DFT results

1. Au8S in F-43m: r²SCAN+D3(BJ) (remark: doubtful: it includes the strain energy of another functional's geometry) energy relative to the Immm structure 43.26 meV/atom
2. InBi in Pm3̄m: PBE (remark: doubtful: it includes the strain energy of another functional's geometry) energy relative to the Immm structure 35.26 meV/atom
3. LiC in P63/mmc: WC (remark: doubtful: it includes the strain energy of another functional's geometry) energy relative to the Immm structure 2069 meV/atom